First-principles data

We ran PET-MAD-S 1.6 (machine-learned potential) on MgPbF6 in Fm-3m, no. 225 (remark: without LO-TO splitting) and found that its ω_max(Γ) is 621 cm⁻¹.

When VRu2Zn in P4/mmm is calculated with DFT-PBEsol (remark: without LO-TO splitting), the ω_max(Γ) is 257 cm⁻¹.

When Ba4TeO3 in Pm-3m, no. 221 is calculated with DFT (r2SCAN), the mean atomic volume is 28.8 Å^3/atom.

We ran DFT-PBEsol on SnN3Cl in P21/m and found that its effective mass of electrons is 0.65 m_0.